According to HSE06, Na2Cu2CrTe4 (C2/m) (remark: doubtful: it includes the strain energy of another functional's geometry) has an energy of formation of -0.56 eV per atom.

According to PBEsol, Rh4NiPt3Ge4 (No. 215) has an energy of formation of -0.42 eV per atom.